Calculated properties

Q: What does HSE06 (relaxed in HSE06) give for a-Ga-Zn-O (Ga:Zn = 5:1) containing an O_i defect (at a site where it rests at charge 0 as a peroxide ion, with O bonded to Ga at 1.90 Å, and O bonded to Ga at 1.92 Å, Ga at 2.01 Å) (remark: a learned potential made the glass; not checked against measurements, and a related check on crystals missed; the RPA puts such levels lower in energy; one site in one model)?
A: The transition level ε(2-/0) measured down from the CBM is 1.62 eV.

Task: estimate the DFT-PBEsol result for h-BN-like Ga₀.₇₅Sc₀.₂₅N with 16.7% La substitution on the cation sublattice, layers constrained to be planar (unstressed, disorder represented by a single Ga₂₈Sc₁₂La₈N₄₈ quasirandom cell) (remark: not checked against measurements).
Answer: relative energy (wurtzite phase = 0) 189.5 meV per formula unit

Task: estimate the optB88-vdW//rev-vdW-DF2 result for *CH₃C(O)CC(CH₂)O → *CH₃C(O)CC(CH)O + *H over Ir(211) (remark: the same calculation in rev-vdW-DF2 missed its lab check).
Answer: reaction barrier measured from the adsorbed reactant 0.77 eV

Task: estimate the transition-state theory on r2SCAN+rVV10 (no better than guessing on published processes) result for the initial uptake of bis(ethylbenzene)molybdenum after the inhibitor pyridine (100 Pa; a layer with a one-molecule gap in each cell wherever it stays) on clean TiN(100) vs. a-Al₂O₃ with 7.2 OH/nm² (precursor partial pressure 10 Pa) (remark: this method missed its lab check on sticking probabilities; first steps on ideal surfaces, not a film's selectivity; one patch of a glass that a learned potential made; the limits are for a further step that takes 1 s or no time; the slab has a lower form; this approach missed its lab check on selectivity; uptake on Al2O3 may be too low; uptake on TiN(100) is rough).
Answer: log₁₀ of uptake rate on TiN(100) over Al₂O₃ (lower limit, 250 °C) -10.3, log₁₀ of uptake rate on TiN(100) over Al₂O₃ (lower limit, 350 °C) -8.5, upper end of the estimated range of log10 of the TiN(100)-to-Al₂O₃ uptake rate ratio at 250 °C -7.5 and upper end of the estimated range of log10 of the TiN(100)-to-Al₂O₃ uptake rate ratio at 350 °C -4.0

Task: estimate the RPBE//rev-vdW-DF2 result for CH₃CH(CH₃)NC(CH₃)NC(CH₂)CH₃ adsorbed on the Co/Si-terminated CoSi(100) surface (remark: the same calculation in rev-vdW-DF2 missed its lab check).
Answer: reaction energy to form it from the gases CH₄, NH₃ and H₂ 8.49 eV

Q: What does DFT (r2SCAN) give for Ge:Al (Fd-3m, [Al] = 3.4×10²⁰ cm⁻³, 0.781% of Ge sites) (neutral dopants in a periodic supercell, undoped r2SCAN lattice parameters, without SOC, CBM taken at L) (remark: the same calculation in HSE06 missed its lab check)?
A: The optical band gap widening is 0.405 eV, the optical effective mass of holes m*_opt is 0.270 m_0 and the unscreened plasma frequency is 1.32 eV.

Q: What does RPBE//rev-vdW-DF2 give for the reaction Si3H8* → SiH3SiH2* + SiH3* on Si-terminated C54-TiSi2(111) precovered with 8.8 Si per nm² (lateral cell area: 1.36 nm²)?
A: The ETS − E(separately adsorbed products) is 1.92 eV and the ETS − E(gas-phase reactant) is 1.39 eV.

Task: estimate the PBEsol on HSE06 geometries result for the mean line of the regular As atoms inside the In0.5Ga0.5As in a stack of In₀.₅Ga₀.₅As(110) with an overlayer of Al₂O₃ (remark: one small model of the interface; the alloy is an ordered stand-in).
Answer: 1σ site-to-site variation in initial-state ΔBE(As 3d) 0.05 eV

Q: What does r2SCAN+rVV10 give for wurtzite AlN alloyed with Er at 25% of the cation sites (unstressed, disorder represented by a single Al₃₆Er₁₂N₄₈ quasirandom cell)?
A: The Q_Bader(Al), mean is 2.49 e, the Q_Bader(Er), mean is 1.90 e and the Q_Bader(N), mean is -2.34 e.

Task: estimate the r2SCAN + spin-orbit coupling + Boltzmann transport with a constant mean free path result for Al₁₂W [Im3̄] (geometry optimized at the r²SCAN level) (remark: the same calculation in r2SCAN missed its lab check).
Answer: 295 K Hall concentration (unsigned, from the mean Hall coefficient) 0.991 ×10²² cm⁻³ and Hall-effect mobility at 295 K per nm of carrier mean free path 2.72 cm2/V·s

Q: What does transition-state theory on optB88-vdW//r2SCAN+rVV10 give for the reaction HfCp2Me2 → C12H15Hf* + H* (by C-H scission; HfCp2Me2 = bis(cyclopentadienyl)dimethylhafnium) on clean copper (111) surface (surface cell area 0.88 nm², p = 10 Pa) (remark: r2SCAN+rVV10 missed its lab check on sticking probabilities; assumes that the H is carried off; with estimated vibrations)?
A: The log10(net TOF / s⁻¹) at 150 °C, without competing reactions is -8.0, the log10(net TOF / s⁻¹) at 250 °C, without competing reactions is -6.8, the log10(net TOF / s⁻¹) at 350 °C, without competing reactions is -6.0 and the log10(net TOF / s⁻¹) at 450 °C, without competing reactions is -5.4.

Q: What does DFT (r2SCAN) give for an O atom (bonded to 1 In, 1 Ga and 2 Zn; 3.63 Å from the defect) at an O vacancy (charge 0; the missing O was bonded to 1 In, 1 Ga and 1 Zn; nearest metals Ga at 1.7 Å, Zn at 1.8 Å, In at 2.4 Å, Zn at 3.2 Å and In at 3.4 Å) in am-InGaZnO₄ (remark: such values missed their lab check; a learned potential made the glass)?
A: The ¹⁷O QCC (C_Q) is -2.77 MHz and the quadrupole asymmetry parameter η is 0.69.

Task: estimate the DFT (r2SCAN) result for one Ga interstitial in FSG (SiOF) with 7% F (+3 charge state, Fermi level at the middle of the gap, averaged over supercells using the most stable site in each) (remark: not checked against measurements; the glass is a bond-switching model).
Answer: solution energy with bulk gallium as the reference state 7.64 eV and solution energy referenced to the isolated Ga atom 4.80 eV

Task: estimate the HISS result for near-interfacial V_O in an amorphous HfO₂/InGaZn₄O₇ bilayer, both layers amorphous (site in the amorphous HfO₂ film, 5.4 Å off interface 1, CN = 3 (Hf)) (remark: one site in one model; one charge is only metastable; the defect moves or rebonds away from this site; not converged with the cell's size; a lower structure may be missing; the same calculation in HSE06 missed its lab check).
Answer: E(+2/+1) − EV, with EV of amorphous InGaZn₄O₇ 6.32 eV and E(+2/0) − EV, with EV of amorphous InGaZn₄O₇ 5.20 eV

Q: What does DD-r2SCAN + one-dimensional multiphonon theory with HSE06 coupling give for lithium in an interstitial position (Liᵢ) in alpha-quartz silica [P3₂21] (spin state with total moment 0 μB for defect charge +1 and 1 μB for defect charge 0) (remark: one charge is never the lowest (negative U); from an extrapolated curve; other routes probably dominate; such values missed their lab check badly, and real capture can be far faster)?
A: The electron capture cross-section σn at 300 K via direct multiphonon emission, defect charge q = +1 before capture is 7.4e-16 cm².

Task: estimate the B2GP-PLYP-D3(BJ)//ωB97X-D3(BJ) result for the electron-induced dipolar dissociation of gaseous GaBr₂ into Br⁻ and GaBr⁺ (remark: not checked against measurements).
Answer: thermochemical onset at 0 K 7.87 eV

Task: estimate the r2SCAN+rVV10 result for the etch step (*N)2(*NH)Si(OH) + HCl(g) → (*N)2(*NH)SiCl + H2O(g) (HCl replacing OH) on β-Si₃N₄(0001) with NH₂ and NH coverages of 6.0 and 6.0 nm⁻² (1.50 nm² slab model).
Answer: Si-Cl distance at the transition state (a bond that the reaction forms) 2.45 Å, O-H distance at the transition state (a bond that the reaction forms) 0.97 Å, scissile Cl–H bond length in the transition structure 2.02 Å and scissile Si–O bond length in the transition structure 2.59 Å

Task: estimate the PBEsol + Boltzmann transport with a constant mean free path result for YAu2Si2 [I4/mmm] (r2SCAN structure) (remark: the same calculation in r2SCAN missed its lab check).
Answer: 295 K Hall concentration (unsigned, from the mean Hall coefficient) 1.91 ×10²² cm⁻³ and Hall-effect mobility at 295 K per nm of carrier mean free path 1.96 cm2/V·s

Task: estimate the r2SCAN + spin-orbit coupling result for CrB-type vanadium monoboride (remark: not checked against measurements).
Answer: specific Sharvin conductance, (111) plane 0.538 ×10¹⁵ S/m² and ballistic conductance per area, mean over all planes 0.557 ×10¹⁵ S/m²

Task: estimate the hybrid DFT (HSE06) result for interstitial H near the interface of nitrided SiO2 on 4H-SiC(11-20) (3.8 Å into the 4H-SiC from interface 2, bonded to 1 C + 1 Si at charge +1, bonded to 3 Si at charge -1) (remark: one site in one model).
Answer: net spin moment of the cell at charge 0 1 μ_B, net atomic charge on the H atom from IAO population analysis, charge state 0 0.02 e and Hirshfeld spin population of the most spin-polarized atom, H, charge state 0 0.28 μ_B

Q: What does rev-vdW-DF2//r2SCAN+rVV10 give for the reaction 1/2 S2(g) → S(surface) on initially bare Mo(100), after adsorbing 1.3 S per nm² (0.79 nm² cell) (remark: r2SCAN+rVV10 missed its lab check; a rebuilt layer, which a real surface needn't reach; r2SCAN+rVV10's magnetism here may be an artefact)?
A: The average reaction energy from zero to this coverage is -4.20 eV.

Q: What does r2SCAN+rVV10//rev-vdW-DF2 give for the NH₃* + Br* -> NH₂* + HBr* step on the Al-terminated Al₃Ti(110) slab (remark: the same calculation in rev-vdW-DF2 missed its lab check; a lower path, on which other bonds change too, may exist; a lower minimum lies just before the saddle)?
A: The activation energy relative to the separately adsorbed reactants is 1.56 eV.

Q: What does r2SCAN+rVV10 give for a C atom (bonded to H and 2 C; one of 2 alike) of gaseous bis(acetylacetonato)palladium (Pd(acac)2) (free gas-phase molecule)?
A: The d(C–H) is 1.08 Å and the bond distance R(C–C) is 1.40 Å.

Task: estimate the harmonic transition-state theory on RPBE//rev-vdW-DF2 result for surface decomposition of SiH₂CH₃* to SiHCH₃* + H* on the Si termination of Mo₅Si₃(110) (remark: the barrier may be too low, as DFT didn't follow the whole path).
Answer: log10(k1/s⁻¹), forward step, T = 200 °C 7.6, log10(k1/s⁻¹), forward step, T = 300 °C 8.6, log10(k1/s⁻¹), forward step, T = 400 °C 9.2 and log10(k_rev/s⁻¹) at 300 °C, per site at unit coverages 8.2